DFT results

Within vdW-DF2, Pt4Se4Te3S (space group P3m1) (remark: doubtful: it includes the strain energy of another functional's geometry) is found to have an enthalpy of mixing ΔH_mix from the P3m1 end members PtSeTe and PtSeS of 2.880 meV atom⁻¹.